Relaxed structures from a DFT study of interstitial H near the interface of SiO2 on the polar faces of Al0.25Ga0.75N

They can include metastable forms and reference structures, such as a clean host or a free molecule. Learned potentials proposed many of the starting structures, and made any amorphous part.

A periodic cell (Al20Ga59H7N75O73Si33, charge +1), relaxed in r2SCAN:
267
Lattice="11.4786 0 0 -0.4415 11.4701 0 0.8757 -0.6175 24.9292" pbc="T T T"
N 8.518 7.157 0.502
N 2.334 8.823 0.464
N 4.656 11.058 0.592
N 9.441 4.143 0.691
N 3.326 5.704 0.734
N 0.194 6.433 0.719
N 5.443 7.926 0.7
N 6.269 4.882 0.756
N 1.92 0.412 0.878
N 10.412 1.119 0.936
N 7.263 1.895 0.874
N 1.07 3.383 0.857
N 10.787 9.551 0.857
N 7.818 10.324 0.867
N 4.169 2.682 0.954
Ga 10.326 7.699 1.235
Ga 4.126 9.297 1.224
Ga 3.782 0.838 1.317
Ga 11.191 4.687 1.346
Ga 8.064 5.387 1.255
Ga 1.956 7.022 1.277
Ga 7.249 8.508 1.308
Al 1.089 10.058 1.277
Ga 6.822 0.078 1.355
Ga 9.054 2.38 1.409
Ga 2.824 3.96 1.431
Al 5.053 6.164 1.383
Al 9.524 10.845 1.446
Al 0.631 1.646 1.463
Ga 5.945 3.158 1.5
N 8.087 5.435 3.248
N 10.328 7.713 3.222
N 4.156 9.221 3.235
N 1.152 9.976 3.207
N 6.822 0.081 3.314
N 3.775 0.846 3.298
N 0.675 1.637 3.332
N 11.222 4.68 3.296
N 5.055 6.21 3.289
N 2.023 7.007 3.269
N 7.209 8.475 3.266
N 9.5 10.787 3.324
N 9.027 2.396 3.36
N 5.957 3.195 3.417
N 2.857 3.987 3.37
Ga 1.998 0.318 3.877
Ga 10.378 1.116 3.936
Ga 4.171 2.645 3.948
Ga 9.446 4.201 3.928
Al 6.372 4.965 3.915
Al 3.31 5.74 3.91
Ga 0.219 6.472 3.876
Ga 8.569 7.208 3.883
Al 5.473 7.981 3.866
Al 2.435 8.754 3.886
Ga 10.838 9.492 3.867
Ga 7.715 10.267 3.908
Ga 4.622 11.012 3.923
Ga 7.262 1.867 3.963
Ga 1.082 3.427 3.952
N 1.999 0.33 5.833
N 6.394 4.96 5.815
N 3.29 5.749 5.819
N 8.597 7.228 5.841
N 5.477 8.019 5.789
N 2.473 8.734 5.825
N 10.847 9.503 5.83
N 10.386 1.106 5.883
N 7.258 1.834 5.906
N 4.174 2.643 5.897
N 1.057 3.435 5.892
N 9.511 4.207 5.885
N 0.26 6.44 5.861
N 7.694 10.305 5.875
N 4.66 10.999 5.905
Al 1.995 6.983 6.431
Ga 10.377 7.723 6.449
Ga 9.502 10.773 6.446
Al 6.834 0.084 6.466
Ga 3.757 0.835 6.476
Ga 0.688 1.615 6.476
Ga 9.045 2.394 6.454
Ga 5.962 3.177 6.481
Ga 2.841 3.954 6.459
Al 11.252 4.691 6.464
Ga 8.146 5.452 6.513
Ga 5.074 6.226 6.479
Ga 7.256 8.493 6.458
Al 4.206 9.245 6.462
Ga 1.134 10.023 6.462
N 2.014 6.976 8.349
N 6.843 0.107 8.369
N 3.735 0.879 8.443
N 0.736 1.569 8.438
N 9.052 2.38 8.386
N 5.938 3.209 8.444
N 2.876 3.919 8.403
N 11.265 4.665 8.362
N 10.37 7.743 8.402
N 7.243 8.463 8.421
N 4.264 9.218 8.415
N 1.167 10.085 8.447
N 9.522 10.763 8.408
N 8.11 5.429 8.478
N 5.136 6.212 8.472
Ga 10.396 1.118 8.948
Al 4.185 2.671 8.934
Ga 7.282 1.905 9.023
Ga 9.496 4.16 9.026
Ga 3.347 5.685 9.034
Ga 0.218 6.457 8.971
Ga 2.457 8.754 8.973
Ga 10.88 9.501 9.035
Ga 7.717 10.263 8.956
Ga 4.645 11.07 8.989
Al 2.035 0.358 9.087
Ga 1.107 3.387 9.051
Al 6.391 4.93 9.124
Ga 8.611 7.224 9.09
Al 5.557 7.951 9.068
N 4.151 2.712 10.767
N 10.392 1.121 10.89
N 9.515 4.085 10.945
N 0.274 6.496 10.903
N 7.757 10.274 10.894
N 7.329 1.909 10.987
N 1.055 3.298 11.023
N 3.29 5.72 11.015
N 8.643 7.224 11.035
N 5.539 7.997 11.032
N 2.509 8.712 11.004
N 10.926 9.542 11.024
N 4.637 11.034 11.002
N 2.052 0.383 11.066
N 6.379 4.91 11.097
Al 1.989 6.959 11.296
Al 4.245 9.264 11.306
Ga 9.528 10.785 11.261
Ga 6.896 0.111 11.543
Al 0.621 1.531 11.549
Ga 11.27 4.683 11.547
Ga 3.882 0.999 11.555
Al 9.086 2.358 11.569
Ga 5.876 3.066 11.573
Ga 2.835 3.888 11.646
Ga 8.223 5.393 11.637
Ga 10.423 7.728 11.75
Ga 7.352 8.514 11.687
Ga 1.224 10.027 11.708
Ga 5.053 6.192 11.795
O 5.021 1.935 13.02
H 2.874 3.811 13.165
O 6.995 -0.044 13.31
O 11.649 0.776 13.277
O 9.367 2.028 13.254
O 11.38 5.154 13.288
H 10.571 7.887 13.264
O 8.676 5.226 13.364
O 7.504 8.907 13.46
O 1.656 9.955 13.505
O 4.935 6.172 13.62
H 0.846 0.251 13.751
Si 10.127 0.98 14.169
Si 10.055 5.252 14.191
Si 7.39 10.354 14.159
O 8.954 11 14.248
O 3.103 7.822 14.393
Si 5.113 2.302 14.629
O 6.291 3.449 14.686
Si 2.621 9.361 14.678
O 3.984 10.262 14.673
Si 3.997 6.515 14.891
O 3.648 2.802 15.112
O 10.083 3.998 15.201
O 2.896 5.336 15.168
O 10.044 6.567 15.164
O 5.502 1.041 15.545
O 6.535 10.294 15.546
O 10.673 1.496 15.578
O 1.088 3.331 15.698
Si 2.626 3.862 15.799
O 7.64 5.692 15.79
Si 5.037 10.904 15.755
Si 6.994 4.188 15.972
Si 11.014 3.033 16.062
O 1.904 9.44 16.104
Si 8.856 6.725 16.239
O 4.841 6.765 16.298
O 8.577 8.327 16.451
O 10.878 9.68 16.643
O 8.001 3.13 16.665
O 5.754 4.422 16.992
O 4.485 10.553 17.228
Si 0.856 9.365 17.319
Si 9.404 9.453 17.296
O 2.905 3.901 17.362
O 8.536 10.812 17.489
O 10.477 3.142 17.595
Si 5.426 5.895 17.591
O 9.324 6.217 17.704
Si 8.892 3.04 18.029
O 0.901 7.891 18.012
O 6.778 6.377 18.402
O 1.268 10.515 18.399
O 4.275 5.711 18.704
Si 8.306 0.061 18.807
O 8.641 1.633 18.757
Si 3.048 4.647 18.769
O 9.776 9.005 18.815
Si 4.724 10.991 18.776
O 6.733 -0.169 18.889
Si 8.266 5.842 18.878
O 8.38 4.224 19.023
O 4.362 0.906 19.062
O 1.722 5.522 19.075
Si 1.257 7.046 19.363
O 4.281 9.749 19.738
O 3.334 3.429 19.779
Si 1.551 -0.362 19.913
O 2.023 1.179 20.076
Si 3.516 1.854 20.087
O 2.479 7.813 20.083
O 8.488 10.854 20.145
O 8.746 6.535 20.25
Si 9.786 9.905 20.177
O 11.431 6.907 20.319
O 11.045 10.909 20.33
Si 3.168 9.117 20.742
O 2.033 10.26 20.932
Si 10.019 7.157 21.043
O 9.806 8.749 21.292
O 4.35 1.888 21.471
O 5.824 -0.258 22.055
O 3.646 8.668 22.237
O 10.016 6.459 22.529
Si 5.266 1.153 22.563
O 5.372 4.186 23.236
O 6.143 8.634 23.169
O 11.481 4.305 23.278
O 1.581 7.302 23.26
O 6.459 1.931 23.352
O 10.243 1.908 23.386
O 8.8 4.09 23.401
O 2.774 4.674 23.363
O 7.385 6.235 23.418
O 1.58 0.859 23.502
Ga 6.043 10.379 23.508
O 8.234 -0.572 23.575
O 4.674 6.608 23.556
O 8.715 8.313 23.631
Si 2.734 8.362 23.564
O 10.366 10.323 23.629
O 4.162 0.634 23.716
Ga 7.037 3.704 23.726
Ga 1.22 5.563 23.688
Si 8.939 6.724 23.7
O 2.031 9.84 23.724
Si 10.237 3.454 23.799
Ga 11.313 0.571 23.878
Si 4.224 5.064 23.859
Si 6.149 7.234 23.851
Si 2.753 -0.069 24.042
Si 8.89 9.846 24.02
H 8.106 1.247 24.777
H 1.978 2.755 24.761
H 11.607 9.027 24.765
H 5.137 2.1 24.867

A periodic cell (Al20Ga59H7N75O73Si33, charge +1), relaxed in r2SCAN:
267
Lattice="11.4786 0 0 -0.4415 11.4701 0 0.8757 -0.6175 24.9292" pbc="T T T"
N 2.296 8.828 0.448
N 8.491 7.167 0.491
N 4.625 11.052 0.577
N 9.402 4.144 0.679
N 6.24 4.883 0.744
N 3.296 5.706 0.714
N 0.16 6.434 0.701
N 5.42 7.924 0.679
N 1.034 3.381 0.846
N 10.749 9.551 0.847
N 7.783 10.32 0.841
N 1.874 0.4 0.872
N 10.373 1.123 0.93
N 7.224 1.894 0.868
N 4.131 2.686 0.95
Ga 8.03 5.394 1.248
Ga 10.291 7.699 1.229
Ga 4.094 9.291 1.208
Ga 6.788 0.074 1.346
Ga 3.745 0.836 1.297
Ga 11.154 4.686 1.332
Ga 1.921 7.018 1.262
Ga 7.217 8.508 1.301
Al 1.048 10.052 1.282
Ga 9.012 2.381 1.404
Ga 2.786 3.964 1.42
Al 5.02 6.165 1.37
Al 9.484 10.845 1.436
Al 0.593 1.645 1.459
Ga 5.908 3.16 1.497
N 8.035 5.435 3.239
N 10.277 7.707 3.212
N 4.109 9.214 3.216
N 1.102 9.968 3.202
N 6.775 0.076 3.301
N 3.729 0.842 3.278
N 0.627 1.632 3.324
N 11.171 4.675 3.28
N 5.009 6.206 3.275
N 1.976 6.997 3.253
N 7.161 8.473 3.254
N 9.445 10.783 3.312
N 8.975 2.393 3.351
N 5.909 3.194 3.412
N 2.81 3.983 3.357
Ga 1.955 0.316 3.865
Ga 10.325 1.112 3.927
Ga 4.122 2.639 3.941
Ga 1.034 3.425 3.94
Ga 9.394 4.199 3.918
Al 6.321 4.963 3.917
Al 3.267 5.732 3.902
Ga 0.167 6.465 3.864
Ga 8.514 7.207 3.881
Al 5.425 7.975 3.856
Al 2.387 8.744 3.873
Ga 10.782 9.487 3.855
Ga 7.661 10.262 3.909
Ga 4.572 11.008 3.908
Ga 7.208 1.862 3.96
N 1.947 0.326 5.815
N 6.33 4.957 5.82
N 3.24 5.734 5.81
N 0.191 6.427 5.845
N 8.524 7.226 5.839
N 5.418 8.009 5.774
N 2.413 8.717 5.805
N 10.777 9.495 5.812
N 10.321 1.098 5.871
N 7.189 1.825 5.9
N 4.116 2.632 5.889
N 1.001 3.43 5.875
N 9.446 4.202 5.87
N 7.624 10.294 5.877
N 4.599 10.992 5.882
Ga 8.976 2.39 6.439
Al 1.933 6.959 6.409
Ga 10.306 7.714 6.432
Al 4.149 9.238 6.442
Ga 1.069 10.015 6.425
Ga 9.433 10.764 6.437
Al 6.763 0.075 6.471
Ga 3.704 0.823 6.476
Ga 0.629 1.609 6.452
Ga 5.898 3.171 6.487
Ga 2.784 3.94 6.457
Al 11.187 4.674 6.451
Ga 8.084 5.446 6.515
Ga 5.015 6.23 6.497
Ga 7.179 8.484 6.478
N 11.189 4.63 8.345
N 1.937 6.929 8.314
N 6.756 0.094 8.375
N 3.677 0.861 8.448
N 0.665 1.558 8.402
N 8.968 2.377 8.364
N 2.813 3.893 8.404
N 10.28 7.73 8.383
N 4.195 9.212 8.366
N 1.087 10.072 8.393
N 9.442 10.749 8.4
N 5.867 3.207 8.451
N 8.042 5.425 8.479
N 5.068 6.226 8.503
N 7.139 8.454 8.453
Ga 10.322 1.121 8.908
Ga 0.126 6.43 8.922
Ga 2.393 8.729 8.886
Al 1.956 0.342 9.037
Ga 7.208 1.891 9.024
Al 4.121 2.653 8.95
Ga 9.419 4.146 9.028
Ga 3.285 5.658 9.03
Ga 10.813 9.484 8.994
Ga 7.631 10.256 8.96
Ga 4.567 11.019 9.028
Ga 1.04 3.36 9.053
Al 6.325 4.929 9.136
Ga 8.52 7.221 9.099
Al 5.434 7.984 9.148
N 10.305 1.129 10.826
N 4.089 2.695 10.797
N 0.159 6.454 10.847
N 2.373 8.649 10.814
N 7.68 10.272 10.903
N 1.975 0.349 11.004
N 7.259 1.887 10.982
N 0.991 3.253 11.02
N 9.436 4.069 10.953
N 3.217 5.692 11.029
N 10.853 9.526 10.998
N 6.324 4.908 11.103
N 8.543 7.233 11.052
N 4.545 10.993 11.052
Al 1.882 6.92 11.16
N 5.369 8.065 11.162
Ga 9.471 10.798 11.187
Ga 3.788 0.963 11.479
Ga 11.208 4.646 11.521
Ga 6.805 0.099 11.557
Al 0.53 1.468 11.583
Al 9.017 2.33 11.565
Ga 5.826 3.06 11.595
Al 3.938 9.289 11.628
Ga 1.184 9.998 11.564
Ga 2.752 3.864 11.673
Ga 8.165 5.389 11.662
Ga 10.348 7.711 11.717
Ga 7.247 8.534 11.714
Ga 4.992 6.195 11.809
O 5.125 1.989 13.067
O 2.546 9.68 13.062
O 11.566 0.7 13.158
H 2.805 3.78 13.194
O 11.422 5.162 13.249
H 10.586 7.881 13.223
O 7.094 -0.003 13.331
O 9.286 2.004 13.268
O 8.726 5.293 13.374
O 7.636 8.985 13.485
O 5.064 6.078 13.642
Si 10.308 1.102 14.088
Si 10.118 5.287 14.175
Si 7.366 10.373 14.22
O 3.478 7.841 14.635
Si 2.937 9.349 14.647
O 9.358 -0.304 14.674
Si 5.242 2.347 14.659
O 6.417 3.488 14.756
O 4.142 10.397 14.802
Si 4.244 6.446 14.981
O 3.772 2.816 15.147
O 10.177 4.04 15.201
O 10.138 6.589 15.173
O 3.063 5.357 15.264
O 10.816 1.579 15.531
O 5.679 1.133 15.639
O 6.61 10.322 15.647
H 9.386 -0.254 15.666
O 1.213 3.425 15.707
Si 2.765 3.874 15.842
O 1.843 9.505 15.813
O 7.784 5.627 15.876
Si 5.151 11.016 15.896
Si 11.15 3.099 16.047
Si 7.151 4.122 16.061
Si 8.979 6.681 16.282
O 5.126 6.645 16.362
O 8.633 8.276 16.495
O 10.933 9.631 16.629
O 8.182 3.052 16.703
O 5.969 4.313 17.158
Si 0.973 9.384 17.182
Si 9.5 9.364 17.333
O 4.564 10.632 17.338
O 3.058 3.856 17.407
O 8.682 10.784 17.471
O 10.658 3.169 17.597
Si 5.628 5.807 17.693
O 9.496 6.203 17.742
O 1.075 7.937 17.935
Si 9.091 3.017 18.056
O 1.416 10.548 18.239
O 6.959 6.327 18.503
Si 8.466 0.053 18.822
O 8.892 1.596 18.78
Si 3.169 4.656 18.786
O 4.428 5.683 18.76
O 9.855 8.924 18.839
Si 5.311 -0.423 18.882
O 6.888 -0.117 18.885
Si 8.459 5.808 18.932
O 1.849 5.567 19.004
O 8.581 4.189 19.06
O 4.535 0.967 19.183
Si 1.401 7.089 19.308
Si 1.668 -0.351 19.766
O 3.396 3.47 19.845
O 4.454 9.779 19.812
O 2.1 1.197 19.951
O 2.635 7.842 20.021
Si 3.573 1.892 20.123
O 8.607 10.794 20.144
Si 9.924 9.87 20.17
O 11.16 10.9 20.168
O 8.936 6.512 20.294
O 11.595 6.942 20.301
Si 3.274 9.143 20.736
O 2.125 10.284 20.815
Si 10.198 7.159 21.079
O 10.005 8.756 21.315
O 4.282 1.91 21.568
O 5.814 -0.232 22.055
O 3.651 8.7 22.256
Si 5.241 1.157 22.607
O 10.12 6.482 22.576
O 6.155 8.634 23.143
O 5.364 4.197 23.215
O 1.575 7.296 23.224
O 11.481 4.274 23.274
O 2.76 4.687 23.336
O 6.434 1.936 23.388
O 10.208 1.907 23.372
O 8.785 4.098 23.373
O 7.403 6.251 23.39
O 1.561 0.872 23.495
O 4.675 6.612 23.533
Ga 6.022 10.374 23.503
O 8.21 -0.566 23.553
O 8.733 8.327 23.574
Si 2.701 8.374 23.556
O 10.344 10.345 23.614
O 4.149 0.592 23.747
Ga 7.024 3.717 23.726
Ga 1.199 5.561 23.674
Si 8.958 6.742 23.683
O 1.977 9.844 23.684
Si 10.213 3.452 23.789
Si 4.21 5.071 23.838
Si 6.151 7.234 23.828
Ga 11.292 0.587 23.879
Si 2.715 -0.077 24.041
Si 8.87 9.856 23.999
H 1.94 2.749 24.75
H 8.062 1.249 24.771
H 11.572 9.03 24.755
H 5.111 2.116 24.866

A periodic cell (Al20Ga59H7N75O73Si33, charge +1), relaxed in r2SCAN:
267
Lattice="11.4786 0 0 -0.4415 11.4701 0 0.8757 -0.6175 24.9292" pbc="T T T"
N 2.293 8.824 0.436
N 8.49 7.162 0.482
N 4.622 11.051 0.573
N 9.402 4.141 0.676
N 6.239 4.88 0.739
N 3.295 5.703 0.711
N 0.159 6.43 0.699
N 5.418 7.921 0.673
N 1.034 3.378 0.843
N 10.751 9.548 0.84
N 7.782 10.314 0.837
N 1.876 0.398 0.863
N 10.372 1.118 0.925
N 7.224 1.89 0.862
N 4.133 2.683 0.945
Ga 8.03 5.391 1.243
Ga 10.291 7.696 1.222
Ga 4.091 9.288 1.2
Ga 6.788 0.071 1.34
Ga 3.744 0.834 1.294
Ga 11.154 4.682 1.329
Ga 1.92 7.016 1.256
Ga 7.216 8.503 1.294
Al 1.049 10.049 1.274
Ga 9.013 2.377 1.4
Ga 2.787 3.96 1.416
Al 5.019 6.161 1.365
Al 9.484 10.841 1.43
Al 0.592 1.641 1.453
Ga 5.91 3.156 1.492
N 8.039 5.431 3.235
N 1.978 6.995 3.248
N 10.279 7.704 3.207
N 7.164 8.469 3.249
N 4.111 9.211 3.21
N 1.106 9.966 3.195
N 6.779 0.072 3.296
N 3.732 0.84 3.274
N 0.63 1.629 3.319
N 8.979 2.389 3.348
N 11.174 4.672 3.277
N 5.012 6.203 3.27
N 9.449 10.78 3.307
N 5.913 3.19 3.408
N 2.813 3.98 3.354
Ga 1.957 0.313 3.86
Ga 10.329 1.108 3.923
Ga 4.127 2.637 3.936
Ga 1.038 3.421 3.936
Ga 9.397 4.195 3.914
Al 6.325 4.96 3.912
Al 3.269 5.73 3.896
Ga 0.171 6.462 3.859
Ga 8.518 7.204 3.876
Al 5.428 7.972 3.85
Al 2.39 8.742 3.867
Ga 10.786 9.484 3.85
Ga 7.665 10.258 3.904
Ga 4.576 11.005 3.902
Ga 7.213 1.858 3.957
N 1.953 0.324 5.812
N 6.336 4.953 5.815
N 3.245 5.733 5.806
N 0.198 6.426 5.841
N 8.531 7.222 5.836
N 5.424 8.006 5.769
N 2.419 8.715 5.801
N 10.784 9.493 5.809
N 10.329 1.094 5.868
N 7.198 1.821 5.899
N 4.124 2.629 5.884
N 1.007 3.427 5.872
N 9.452 4.197 5.868
N 7.632 10.29 5.874
N 4.608 10.989 5.877
Ga 0.635 1.606 6.45
Ga 8.985 2.385 6.439
Ga 2.792 3.938 6.45
Al 11.193 4.673 6.447
Al 1.939 6.958 6.405
Ga 10.313 7.713 6.429
Al 4.156 9.236 6.437
Ga 1.076 10.012 6.422
Ga 9.44 10.761 6.436
Al 6.771 0.071 6.467
Ga 3.713 0.82 6.471
Ga 5.906 3.168 6.482
Ga 8.091 5.441 6.511
Ga 5.021 6.227 6.49
Ga 7.186 8.48 6.473
N 11.196 4.633 8.342
N 1.945 6.93 8.313
N 6.768 0.089 8.373
N 3.691 0.859 8.441
N 0.677 1.558 8.402
N 8.982 2.371 8.366
N 5.879 3.203 8.448
N 2.826 3.892 8.395
N 10.29 7.73 8.382
N 7.148 8.448 8.449
N 4.203 9.211 8.361
N 1.097 10.071 8.392
N 9.453 10.747 8.401
N 8.051 5.418 8.476
N 5.077 6.222 8.495
Ga 10.336 1.116 8.916
Al 4.133 2.651 8.944
Ga 0.135 6.43 8.922
Ga 2.404 8.73 8.885
Al 1.972 0.342 9.032
Ga 7.22 1.887 9.021
Ga 1.051 3.366 9.042
Ga 9.43 4.141 9.028
Ga 3.294 5.657 9.022
Ga 10.824 9.484 8.994
Ga 7.642 10.249 8.956
Ga 4.579 11.018 9.028
Al 6.333 4.927 9.133
Ga 8.53 7.214 9.093
Al 5.44 7.98 9.139
N 10.331 1.12 10.841
N 4.104 2.695 10.79
N 2.386 8.653 10.818
N 0.169 6.458 10.852
N 7.692 10.257 10.9
N 2 0.354 10.994
N 7.274 1.883 10.98
N 1.008 3.271 11.005
N 9.449 4.061 10.955
N 3.225 5.693 11.018
N 8.556 7.22 11.046
N 10.868 9.527 11.005
N 6.329 4.907 11.105
N 5.372 8.057 11.147
N 4.565 10.993 11.055
Al 1.894 6.923 11.156
Ga 9.477 10.791 11.19
Ga 3.812 0.966 11.49
Ga 11.218 4.649 11.525
Ga 6.826 0.094 11.556
Al 0.569 1.493 11.57
Al 9.031 2.321 11.57
Ga 5.838 3.056 11.588
Al 3.954 9.291 11.633
Ga 1.205 10.007 11.556
Ga 2.769 3.867 11.663
Ga 8.174 5.379 11.663
Ga 10.356 7.71 11.714
Ga 7.245 8.511 11.69
Ga 4.991 6.194 11.807
O 5.129 1.965 13.056
O 2.581 9.694 13.073
O 11.684 0.835 13.184
H 2.824 3.78 13.184
H 10.566 7.893 13.227
O 7.171 -0.006 13.325
O 9.284 1.965 13.271
O 11.4 5.165 13.257
O 8.706 5.258 13.382
O 7.565 8.902 13.481
O 5.008 6.112 13.641
Si 10.357 1.104 14.059
Si 10.097 5.266 14.188
Si 7.415 10.326 14.176
O 9.13 10.963 14.327
Si 5.235 2.314 14.655
O 3.338 7.787 14.695
Si 2.922 9.333 14.669
O 6.399 3.466 14.768
O 4.213 10.272 14.847
H 9.746 10.371 14.81
Si 4.18 6.422 14.99
O 3.756 2.758 15.143
O 10.172 4.017 15.21
O 10.101 6.58 15.175
O 3.038 5.291 15.257
O 10.753 1.53 15.548
O 5.678 1.085 15.606
O 6.71 10.34 15.623
O 1.192 3.347 15.715
Si 2.743 3.81 15.841
O 1.782 9.582 15.786
O 7.76 5.614 15.887
Si 5.225 10.973 15.893
Si 11.12 3.05 16.058
Si 7.13 4.105 16.076
Si 8.947 6.683 16.291
O 5.077 6.625 16.362
O 8.607 8.283 16.504
O 10.834 9.696 16.585
O 8.157 3.04 16.732
Si 0.89 9.435 17.149
O 5.938 4.299 17.16
O 3.045 3.81 17.406
Si 9.417 9.406 17.365
O 4.68 10.614 17.354
O 10.635 3.14 17.607
O 8.554 10.76 17.589
Si 5.592 5.792 17.693
O 9.466 6.211 17.75
O 0.999 7.976 17.884
Si 9.071 3 18.083
O 1.323 10.584 18.225
O 6.924 6.316 18.502
O 8.886 1.601 18.85
Si 3.122 4.649 18.766
O 4.393 5.662 18.759
O 9.87 8.952 18.843
Si 5.29 -0.399 18.905
Si 8.419 0.066 18.924
O 1.808 5.586 18.911
Si 8.427 5.807 18.936
O 6.837 -0.017 19.055
O 4.435 0.961 19.13
O 8.566 4.192 19.071
Si 1.35 7.102 19.242
Si 1.616 -0.336 19.769
O 4.412 9.787 19.804
O 3.32 3.481 19.854
O 2.047 1.207 19.98
O 2.587 7.85 19.956
Si 3.524 1.9 20.111
Si 9.902 9.876 20.196
O 8.572 10.779 20.23
O 11.117 10.929 20.202
O 8.899 6.524 20.293
O 11.562 6.925 20.257
Si 3.228 9.133 20.704
O 2.079 10.272 20.791
Si 10.181 7.15 21.064
O 10.013 8.744 21.32
O 4.293 1.908 21.528
O 5.792 -0.241 22.057
O 3.615 8.665 22.214
Si 5.234 1.162 22.589
O 10.11 6.47 22.561
O 6.133 8.634 23.141
O 5.356 4.19 23.214
O 1.55 7.298 23.227
O 11.478 4.268 23.27
O 2.754 4.688 23.334
O 6.435 1.934 23.367
O 10.198 1.902 23.371
O 8.783 4.1 23.373
O 7.395 6.247 23.382
O 1.551 0.869 23.49
O 4.669 6.607 23.528
Si 2.692 8.368 23.538
Ga 6.017 10.375 23.499
O 8.205 -0.572 23.552
O 8.722 8.319 23.568
O 10.339 10.337 23.611
O 4.135 0.623 23.735
Ga 7.02 3.713 23.718
Ga 1.191 5.558 23.671
Si 8.952 6.733 23.672
O 1.992 9.849 23.669
Si 10.209 3.448 23.786
Si 4.204 5.068 23.835
Si 6.144 7.232 23.822
Ga 11.283 0.582 23.872
Si 2.714 -0.071 24.032
Si 8.865 9.848 23.994
H 1.94 2.746 24.746
H 11.572 9.026 24.748
H 8.065 1.246 24.766
H 5.11 2.111 24.862
